r²SCAN+rVV10 predicts that zinc blende GaN with Be on 8.33% of the cation sites and Hf on 8.33% of the cation sites (stress-free, one quasi-random Ga40Be4Hf4N48 cell) has a N effective coordination number of 4.0 and an average length of bonds to N of 1.941 angstrom.
r²SCAN+rVV10 predicts that rock-salt AlN co-doped with 8.33 at.% Sr and 8.33 at.% Si (cation basis) (stress-free, Al40Sr4Si4N48 SQS supercell, one configuration) has a N effective coordination number of 4.8 and an average length of bonds to N of 1.999 angstrom.